Computed values

Task: estimate the DFT (r2SCAN) result for hexagonal InGaO3 (P6_3/mmc).
Answer: magnetic moment 0.00 μ_B/atom